According to B2GP-PLYP-D3(BJ)//ωB97X-D3(BJ), the electron-induced breakup of a free In(SH) molecule into atomic indium, the SH⁺ cation and 2 outgoing electrons (remark: not checked against measurements) has a thermochemical threshold energy at 0 K of 13.52 eV.
At the HSE06 level, Ga0.75Sc0.25N (wurtzite), La content 4.17% of cation sites (cell and ions relaxed to zero stress, single Ga34Sc12La2N48 SQS cell) (remark: not checked against measurements) shows a longitudinal sound speed along c at open circuit of 7.12 km/s.
According to r2SCAN, an In atom (bonded to 6 O; to 5 O without the defect; 3.58 Å from the defect) at interstitial H (charge -1; as a hydroxyl; nearest metals Ga at 2.3 Å, Ga at 2.5 Å, In at 2.7 Å, Ga at 2.9 Å and In at 3.1 Å) in amorphous In-Ga-O with In:Ga = 1:2 (remark: not checked against measurements; a learned potential made the glass; metals trap two of the electrons, and in HSE06 such forms are almost never as stable as charge +1; without the cell's charged background, about 0.2 eV higher per unit of positive charge; with the core hole its sign may differ) has an initial-state In 1s binding-energy shift (relative to its element's mean in the defect-free film) of -0.20 eV and an initial-state In 1s binding-energy shift (relative to the same atom without the defect) of -0.18 eV.
At the PBEsol level, rutile TiO2 with 2 Al for Ti and 2 Sb for Ti in 8 formula units (lowest arrangement found, stress-free, space group Cmmm, the ideal rutile cell's axes a ≤ b, single domain at 0 K and fixed strain) (remark: the same calculation in r2SCAN+rVV10 missed its lab check; undoped rutile TiO2 comes out much too soft) shows a permittivity between fields of ±1 MV/cm (along c) of 90.1, a polarization induced by 1 MV/cm (along c) of 7.89 μC/cm² and an energy density stored at 1 MV/cm (along c) of 3.84 J/cm³.
According to r²SCAN+rVV10, perovskite SrTiO3 with 5 Sn for Ti in 8 formula units (one quasi-random cell, stress-free, space group P1) (remark: not checked against measurements; its symmetry isn't settled) has a largest displacement of O from its ideal site of 0.47 Å.
According to r²SCAN+rVV10, Au_3 on 2D hexagonal BN (monolayer) (most stable flat-lying geometry) (remark: the flat form may be barely stable, or a saddle; the flat form isn't level) has a shortest Au-Au distance within the cluster of 2.54 Å, a shortest distance to a surface B atom of 2.57 Å, a net Bader charge on the cluster of -0.09 e, a net Hirshfeld spin moment on the cluster of 0.8 μB and an adhesion energy against the free cluster frozen in this shape (positive if bound) of 0.90 eV.
According to PBEsol on HSE06 geometries, Ni_Ga in β-gallium sesquioxide (net charge 0, electron spin 1/2, host Ga site with 6 bonds to O averaging 2.00 Å, symmetry close to C1) has a net spin on all the Ga atoms of 0.01 electrons, a net spin on all the Ni atoms of 0.73 electrons and a net spin on all the O atoms of 0.25 electrons.
At the scalar-relativistic PBE0 level, a single gas-phase pair of neutral Na and Tc atoms (lowest state identified, atoms colliding head-on, vs. initial relative kinetic energy) (remark: not checked against measurements) shows a distance of closest approach (at 1 eV) of 2.035 Å, a distance of closest approach (at 3 eV) of 1.827 Å, a distance of closest approach (at 10 eV) of 1.518 Å, a distance of closest approach (at 30 eV) of 1.249 Å, a distance of closest approach (at 100 eV) of 0.954 Å and a distance of closest approach (at 300 eV) of 0.702 Å.
According to rev-vdW-DF2//r²SCAN+rVV10, the reaction Br(g) → Br(surface) on initially bare RuAl(110), after adsorbing 16.0 Br per nm² (1.00 nm² cell) (remark: r2SCAN+rVV10 missed its lab check; a rebuilt layer, which a real surface needn't reach; r2SCAN+rVV10's magnetism here may be an artefact) has a mean reaction energy (from zero up to this coverage) of -2.56 eV.
According to CCSD(T)//ωB97X-D3(BJ), dissociative electron attachment to gas-phase Nb(SH)4 yielding rearranged Nb(SH)3⁻ and SH (remark: not checked against measurements) has a thermochemical threshold energy at 0 K of 0.17 eV.
According to r²SCAN-D4//PBE0-D3(BJ), the gas-phase reaction CH3CH(CH3)CHC(CH3)CH3 → CH3CHCHC(CH3)CH3 + CH3 has a reaction enthalpy at 298 K of 257.7 kJ/mol.
According to rev-vdW-DF2, subsurface Si interstitial in Rh(111) (Si: 1.8 at./nm², strongest-binding site 2.15–4.3 Å deep) (remark: metastable, as a structure with a displaced host atom lies lower) has a largest displacement of a host atom of 0.43 Å and a strain energy of the host lattice of 3.06 eV.
At the scalar-relativistic r²SCAN level, a single gas-phase pair of neutral As and La atoms (lowest-lying electronic state obtained) shows an energy of the next electron configuration found above the lowest (1.2 Å apart) of 0.38 eV, an energy of the next electron configuration found above the lowest (1.3 Å apart) of 0.07 eV, an energy of the next electron configuration found above the lowest (1.4 Å apart) of 0.17 eV, an energy of the next electron configuration found above the lowest (1.5 Å apart) of 0.05 eV, an energy of the next electron configuration found above the lowest (1.6 Å apart) of 0.13 eV and an energy of the next electron configuration found above the lowest (1.8 Å apart) of 0.22 eV.
According to RPBE, S at the asymmetric 52.2° grain boundary (3 -4 0)/(2 -11 10) (Σ75) in fcc Cu (lowest arrangement found, 2.09 solute atoms per nm²) (remark: not checked against measurements; the solute changed the boundary's structure) has a segregation energy from its most stable site in bulk Cu (negative if bound) (mean per solute atom) of -0.96 eV.
At the optB88-vdW//r²SCAN+rVV10 level, the reaction C2H5S* → C2H5* + S* at a full inhibitor layer of ethanethiol (bound by EtSH → C2H5S* + ½ H2; 5.9 per nm²) on bare Mo(110) (1.54 nm² cell) (remark: r2SCAN+rVV10 missed its lab check on layers' densities and losses) shows an activation barrier of 0.65 eV.
At the PBE0-D3(BJ) level, the gas-phase reaction BMe2(nPr) → BMe2 + nPr (remark: not checked against measurements) shows a bond dissociation enthalpy at 298 K of 404.3 kJ/mol and a reaction entropy at 298 K and 1 bar of 190 J/(mol K).
According to r²SCAN+rVV10, a loss peak (mostly the O-H stretch of hydrogen-bonded OH bonded to two Hf) in the infrared difference spectrum (after less before, reacting groups only, field normal to the surface, 20 cm-1 line width) of the step O-H* + O-HfCl3* → (O)2HfCl2* + HCl (earlier: HfCl4 binds at O-H and loses Cl as HCl) on hydroxylated m-HfO2(-111) surface (OH coverage: 2.3 nm⁻² terminal, 2.3 nm⁻² bridging) (computational cell 1.3 nm² in area) (remark: such values missed their lab check in r2SCAN+rVV10; the product may have lower forms) has a harmonic wavenumber of 3056 cm-1.
According to optB88-vdW//r²SCAN+rVV10, the reaction [C4H11O3P]* + Ru(chd)(CO)3 → [C4H11O3P]Ru(chd)(CO)2* + CO (Ru(chd)(CO)3 = tricarbonyl(1,3-cyclohexadiene)ruthenium) at a full inhibitor layer of butylphosphonic acid (bound by BuPO3H2 → PC4H10O3* + ½ H2; 5.7 per nm²) on bare Ru(0001) surface (1.57 nm² of surface per supercell) (remark: not checked against measurements; from a constrained structure, not a true saddle; the reference layer relaxed to a lower form) has a transition-state energy (relative to the separated reactants) of 7.09 eV and an activation barrier (from the adsorbed state) of 7.73 eV.
According to RPBE//r²SCAN+rVV10, an InP(110) slab with 2.0 HCl per nm² adsorbed on its originally bare surface (periodic surface cell, 1.47 nm² in area) (remark: r2SCAN+rVV10 missed its lab check on level shifts) has a shift of the vacuum level from the unmodified surface (against the potential deep in the slab) of 0.75 eV.
At the PBEsol level, the band of the Ge-H stretch of GeH bonded to two Ge and Si (one mode per cell) at the reacting site after the step Si-H* + Hf(NMe2)4 → Si-Hf(NMe2)3* + HNMe2 on hydrogen-terminated Si0.5Ge0.5(100) (2×1 reconstruction, one hydrogen atom at each end of every dimer) (computational cell 1.2 nm² in area) (remark: one random arrangement of the alloy; the product may have lower forms) shows a mean length of the stretching bonds of 1.558 Å.
According to r²SCAN+rVV10, an adatom of W on the S face on free-standing monolayer WSSe (Janus 2H) (remark: the same atoms are lower as another defect; such values missed their lab check) has a transition level above valence band (+1/0) of 0.43 eV, a transition level below conduction band (+1/0) of 1.42 eV, a transition level relative to the vacuum level (+1/0) of -5.23 eV, a transition level above valence band (0/-1) of 1.63 eV, a transition level below conduction band (0/-1) of 0.22 eV and a transition level relative to the vacuum level (0/-1) of -4.03 eV.
At the DD-PBE0 on HSE06 geometries level, Y_i in diamond cubic elemental silicon (charge +2, spin 1/2, about C3v symmetry, nucleus: Si with 4 Si at 2.31 to 2.35 Å, 4.86 Å from the atom with the most spin) (remark: the isotropic part lacks core polarization) shows an isotropic ²⁹Si hyperfine coupling a of -14.4 MHz and an axial ²⁹Si hyperfine coupling b (A∥ = a + 2b) of 0.02 MHz.
At the PBEsol ΔSCF on HSE06 geometries level, an O atom (bonded to 1 H at 0.98 Å and 1 Si at 1.60 Å with an angle of 122°; 3.2 Å from the defect's centre; 3.9 Å into the amorphous SiO2 from the interface) at a Si dangling bond (backed by three O) with added NH2 (charge 0; 2.7 Å into the amorphous SiO2 from the interface) in a stack of SiO2 film on the Si(001) substrate (remark: atoms' shifts narrowly missed their lab check; one small model of the interface) shows a core-level O 1s binding-energy shift (relative to the same atom without the defect) of -0.44 eV, an initial-state part of the O 1s shift (relative to the same atom without the defect) of -0.29 eV and a final-state (screening) part of the O 1s shift (relative to the same atom without the defect) of -0.15 eV.
According to LC-ωPBE-D3(BJ)/SMD//B3LYP-D4, the aqueous Si(OSiH3)(OH)F-OSiH3 + HF reaction (Si–O cleavage, SiO2 cluster model) (extra explicit waters: 3, etchant: 1 M, mechanism: associative) (remark: this method missed its lab check; the change with temperature is unreliable) has a log10 of the Eyring rate per bond in s⁻¹ (80 °C, 1 mol/L of etchant) of 4.1.